Computed values

a collision-limit estimate on ωB97M-V//PBE0-D3(BJ) predicts that the gas-phase reaction NbF5(NH3) → NbF5 + NH3 (remark: not checked against measurements) has a log10 of an upper bound on the high-pressure rate constant in s⁻¹ (200 °C) of 4.7, a log10 of an upper bound on the high-pressure rate constant in s⁻¹ (300 °C) of 6.9 and a log10 of an upper bound on the high-pressure rate constant in s⁻¹ (400 °C) of 8.5.